formula & case & method & remark & static permittivity perpendicular to c (at fixed strain) & static permittivity along c (at fixed strain) \\
\hline
In-doped wurtzite GaN with In on 8.33% of cation sites & (0001) film, equibiaxial strain +1%, one SQS realization, cell contents Ga₄₄In₄N₄₈ & DFT-r2SCAN & not checked against measurements & 10.22 & 11.10 \\
wurtzite AlN with Zn on 8.33% of the cation sites and Hf on 8.33% of the cation sites & (0001) film at +3% biaxial strain, one quasi-random Al40Zn4Hf4N48 cell & r²SCAN+rVV10 & not checked against measurements & 9.15 & 12.35 \\
In-doped wurtzite GaN with In on 25% of cation sites & fully relaxed, single Ga₃₆In₁₂N₄₈ SQS & DFT-PBEsol & not checked against measurements & 11.14 & 12.38 \\
Sc-doped wurtzite GaN with Sc on 8.33% of cation sites & fully relaxed, single Ga₄₄Sc₄N₄₈ SQS & DFT-HSE06 & not checked against measurements & 9.54 & 10.82 \\
Be-Ti co-doped wurtzite AlN with 12.5% Be and 12.5% Ti on the cation sites & fully relaxed, single Al₃₆Be₆Ti₆N₄₈ SQS & DFT (LDA) & - & 9.83 & 13.62 \\
wurtzite Al₀.₇₅Sc₀.₂₅N doped with Zr (6.25% of cation sites), charge-compensated by cation vacancies (2.08% of cation sites) & (0001) film, equibiaxial strain -1%, one SQS realization, cell contents Al₃₂Sc₁₂Zr₃N₄₈ & r²SCAN+rVV10 & not checked against measurements & 9.53 & 14.51 \\
La-doped wurtzite GaN with La on 33.3% of cation sites & (0001) film, equibiaxial strain 0%, one SQS realization, cell contents Ga₃₂La₁₆N₄₈ & r²SCAN+rVV10 & not checked against measurements & 17.58 & 19.72 \\
wurtzite Al₀.₇₅Sc₀.₂₅N with 8.33% Be on the cation sublattice and 8.33% O on the anion sublattice & fully relaxed, single Al₃₂Sc₁₂Be₄N₄₄O₄ SQS & r²SCAN+rVV10 & - & 8.96 & 12.03 \\
wurtzite AlN doped with Zr (12.5% of cation sites), charge-compensated by cation vacancies (4.17% of cation sites) & fully relaxed, single Al₄₀Zr₆N₄₈ SQS & r²SCAN+rVV10 & - & 8.90 & 13.25 \\
wurtzite AlN doped with Hf (6.25% of cation sites), charge-compensated by cation vacancies (2.08% of cation sites) & (0001) film, equibiaxial strain +2%, one SQS realization, cell contents Al₄₄Hf₃N₄₈ & r²SCAN+rVV10 & not checked against measurements & 8.56 & 10.62 \\
Y-doped wurtzite AlN with Y on 33.3% of cation sites & (0001) film, equibiaxial strain +2%, one SQS realization, cell contents Al₃₂Y₁₆N₄₈ & r²SCAN+rVV10 & not checked against measurements & 10.77 & 14.72 \\
Mg-Nb co-doped wurtzite GaN with 8.33% Mg and 4.17% Nb on the cation sites & fully relaxed, single Ga₄₂Mg₄Nb₂N₄₈ SQS & r²SCAN+rVV10 & not checked against measurements & 9.98 & 11.20 \\